{"formula": "CsLuAsBr", "sg": "P-6m2", "case": "neutral O in an interstitial position, 32-atom cell", "xc": "GGA-PBEsol", "net spin magnetisation per cell [μB]": 1.999}
{"formula": "4H-Ag", "case": "(0001) surface plane, 4.7 Å film", "xc": "PBE+D2", "remark": "doubtful", "near-Fermi-level density of states (DOS, window half-width ≈ 0.2 eV) [states/eV per atom]": 0.297}